Simulation summary

Compound, Case, Functional, Remark, Difference in gas-referenced transition-state energy between the covered and clean surfaces (covered − clean) [eV]
reaction Ru(CH2CHCH2)2(cod)* → Ru(CH2CHCH2)(CH2CCH2)(cod)* + H* on Ru(0001) precovered with 7.5 CO per nm², "1.59 nm² cell, cod: 1,5-cyclooctadiene", rev-vdW-DF2, this method missed its lab check on clean surfaces' barriers; the clean surface's value is doubtful; it binds differently on the clean surface, -0.11